the Ru(101̄0) slab with a single O-for-Ru substitution at 3.0 Å depth (structural relaxation displaces oxygen from the site) was studied in rev-vdW-DF2, where its signed vertical distance of O above the clean slab's top atoms equals -3.03 angstrom, its O offset from the lattice site equals 1.00 angstrom, its distance from the oxygen atom to its nearest ruthenium neighbor equals 1.97 angstrom, its Bader charge on O equals -0.82 e and its maximum host-atom displacement equals 0.07 angstrom.